Calculated properties

crystal & symmetry & theory & theoretical widest gap near the Fermi level [eV] & theoretical gap between filled and empty levels [eV] & experiment \\
\hline
hexagonal WO3 & P6/mmm & DFT (PBEsol) & 0.608 & 0.608 & WO3 (hexagonal, P6/mmm): optical gap = 3.17 eV (nanostructure, hydrothermal nanosheet film grown with 20% ethanol, UV-Vis Tauc plot) \\
B1 lead monoselenide & - & HSE06 hybrid DFT & 0.827 & 0.827 & band gap = 0.28 eV (cubic, 298 K) \\